the reaction SiH2F2* → SiHF2* + H* on Si-terminated IrSi(011) (axes b < a < c) by RPBE//rev-vdW-DF2 (remark: the path may rise further; only an estimate, as no saddle converged; further bonds break past the saddle; the reactant is unbound in this method, so this means little) → ETS − EIS, with the adsorbed reactant as initial state 0.28 eV
dissociation of adsorbed HF into adsorbed F and H on Si-terminated tetragonal WSi2(112) by RPBE//rev-vdW-DF2 → ETS − EIS, with the adsorbed reactant as initial state 0.49 eV, ETS − E(gas-phase reactant) 0.41 eV
N2H4* → NH2NH* + H* on Ru(0001) by optB88-vdW//rev-vdW-DF2 (remark: the same calculation in rev-vdW-DF2 missed its lab check) → ETS − EIS, with the adsorbed reactant as initial state 0.90 eV, ETS − E(gas-phase reactant) -0.78 eV
dissociation of adsorbed AlHI into adsorbed AlI and H on the Al/Rh-terminated RhAl(110) surface by optB88-vdW//rev-vdW-DF2 (remark: the same calculation in rev-vdW-DF2 missed its lab check; a bond is so stretched that an adsorbate may be little more than its pieces) → ETS − EIS, with the adsorbed reactant as initial state 0.02 eV
reaction Si2H6* → 2 SiH3* on Ni-terminated δ-Ni2Si(100) (axes b < a < c) by optB88-vdW//rev-vdW-DF2 (remark: the same calculation in rev-vdW-DF2 missed its lab check; an earlier saddle may be higher; it probably has a faster way to split) → ETS − EIS, with the adsorbed reactant as initial state 0.67 eV, ETS − E(gas-phase reactant) -2.04 eV
elementary step Ni(CH3N(CH3)CH2C(CH3)O)* ⟶ Ni* + CH3N(CH3)CH2C(CH3)O* on Al/Ni-terminated NiAl(110) by optB88-vdW//rev-vdW-DF2 (remark: the same calculation in rev-vdW-DF2 missed its lab check) → ETS − EIS, with the adsorbed reactant as initial state 1.00 eV
*Rh(CO) → *Rh + *CO on Rh(211) by optB88-vdW//rev-vdW-DF2 (remark: the same calculation in rev-vdW-DF2 missed its lab check) → ETS − EIS, with the adsorbed reactant as initial state 0.19 eV
cleavage of iodine from surface-bound SiHI, with SiH and I both staying adsorbed, on tetragonal MoSi2(112) terminated by silicon by optB88-vdW//rev-vdW-DF2 (remark: the same calculation in rev-vdW-DF2 missed its lab check; the surface itself rearranges) → ETS − EIS, with the adsorbed reactant as initial state 0.20 eV
*AlH(CH3)2 decomposition to *AlH(CH3) + *CH3 over the Al-terminated (001) facet of θ-phase CuAl2 with acetylacetonate (acac) preadsorbed at 2.2 nm⁻², 1.83 nm² cell, acac: acetylacetonate by rev-vdW-DF2 (remark: this method missed its lab check on clean surfaces' barriers; the surface itself rearranges; the layer rearranges into a lower form than its reference; the layer has a lower arrangement that the search missed; counts from the reactant's rearranged layer) → ETS − EIS, with the adsorbed reactant as initial state 0.03 eV
reaction Co(iPr-amd)2* → Co(CH3CH(CH3)NC(CH2)NCH(CH3)CH3)(iPr-amd)* + H* on Si-terminated CoSi2(111) precovered with 5.4 Cl per nm², 1.49 nm² cell, iPr-amd: N,N'-diisopropylacetamidinate by optB88-vdW//rev-vdW-DF2 (remark: the same calculation in rev-vdW-DF2 missed its lab check on clean surfaces' barriers; includes a transfer of charge that depends on the cell, and is probably overstated) → ETS − EIS, with the adsorbed reactant as initial state 1.55 eV
cleavage of surface-bound SiN into nitrogen and silicon adatoms on the Si-terminated (111) face of TiSi2 in the C54 structure by RPBE//rev-vdW-DF2 → ETS − EIS, with the adsorbed reactant as initial state 0.53 eV
*Mo(C6H6) → *Mo + *C6H6 on Mo(111) by optB88-vdW//rev-vdW-DF2 (remark: the same calculation in rev-vdW-DF2 missed its lab check; the saddle has no imaginary mode on a rigid slab; an earlier saddle may be higher) → ETS − EIS, with the adsorbed reactant as initial state 0.97 eV
loss of one Br atom from adsorbed AlBr3 to the surface, forming AlBr2* and Br*, on Al-terminated Al3Ta(110) by rev-vdW-DF2 (remark: this method missed its lab check) → ETS − EIS, with the adsorbed reactant as initial state 0.40 eV, ETS − E(gas-phase reactant) -2.04 eV
the reaction Al(Me-amd)I2* → AlI2* + Me-amd* on Al/Co-terminated CoAl(110), Me-amd: N,N'-dimethylacetamidinate by optB88-vdW//rev-vdW-DF2 (remark: the same calculation in rev-vdW-DF2 missed its lab check; an adsorbate has partly split; close to its periodic image, so may depend on the cell's size; only an estimate, as no saddle converged; further bonds break past the saddle) → ETS − EIS, with the adsorbed reactant as initial state 2.68 eV
formation of AlI2* and CH3CH(CH2)CH3* from Al(CH3CH(CH2)CH3)I2* on the Al3Ti(110) surface terminated by aluminum by optB88-vdW//rev-vdW-DF2 (remark: the same calculation in rev-vdW-DF2 missed its lab check; an adsorbate has partly split) → ETS − EIS, with the adsorbed reactant as initial state 0.45 eV
N–O bond scission of NO* to N* + O* over the Co/Si termination of CoSi(100) by r²SCAN+rVV10//rev-vdW-DF2 (remark: the same calculation in rev-vdW-DF2 missed its lab check; the energy of spin polarization is rev-vdW-DF2's; the slab's lower magnetic state isn't used) → ETS − EIS, with the adsorbed reactant as initial state 0.88 eV